crystal  space group  system  theory  result
MoNiAs  Pnma  -  DFT (r2SCAN)  Vzz(Mo) -5.30 ×10²¹ V/m²; EFG asymmetry (Mo) 0.05; unsigned quadrupole coupling constant (QCC) of Mo 2.82 MHz; highest-frequency Mo NQR line 0.845 MHz; Vzz(Ni) 2.14 ×10²¹ V/m²; EFG asymmetry (Ni) 0.56
Co2Ga2Sn  P-3m1  -  DFT (r2SCAN)  CIE L* 71; CIE a* 0.00; b* 2; CIE 1976 a,b chroma 2
Nb3Mo2Ru  P4/mmm  99Ru Mössbauer spectrum  DFT (r2SCAN)  chemical isomer shift of Ru relative to ruthenium metal -0.02 mm/s; Ru quadrupole coupling constant -0.41 mm/s; Vzz(Ru) -5.27 ×10²¹ V/m²; EFG asymmetry (Ru) 0.00
cotunnite-type BaH2  -  -  r²SCAN with spin–orbit coupling  valence-band spin splitting 0.00 meV; valence-band spin-splitting constant 0.00 eV Å; conduction-band spin splitting 0.00 meV; linear spin-splitting coefficient of the conduction band 0.00 eV Å
Au4GaSn5  Immm  -  DFT (r2SCAN)  ratio of absorption cross-section to particle volume for a small sphere suspended in water at wavelengths of 400 to 700 nm 14 μm²/μm³; ratio of absorption cross-section to particle volume for a small sphere suspended in water at wavelengths of 700 to 1350 nm 2.5 μm²/μm³
MgPt  P4/mmm  -  DFT (r2SCAN)  imaginary part of the interband dielectric function at 0.5 eV 7.8; imaginary part of the interband dielectric function at 0.75 eV 10; imaginary part of the interband dielectric function at 1 eV 17; imaginary part of the interband dielectric function at 1.25 eV 21; imaginary part of the interband dielectric function at 1.5 eV 21; imaginary part of the interband dielectric function at 2 eV 17
Ti3Ta3B4  Amm2  -  DFT (r2SCAN)  V/N 12.1 A^3/atom
Pt9ZnAl2  P4/mmm  -  DFT (r2SCAN)  enthalpy of formation -0.60 eV per atom